{"formula": "amorphous SiO2 with 4.1 OH per nm²", "case": "reaction GeH4 → GeH3* + H* (with the H going to the surface's O, opening one of the surface's Si-O bonds), 1.45 nm² cell, gas at 10 Pa", "xc": "transition-state theory on ωB97M-V//r²SCAN+rVV10", "remark": "r2SCAN+rVV10 missed its lab check on sticking probabilities; one patch of a glass that a learned potential made; the reference surface relaxed to a lower form; the slab has a lower form; with estimated vibrations", "common logarithm of the forward reaction rate coefficient (per second, from the adsorbed state) at 250 °C": -13.3}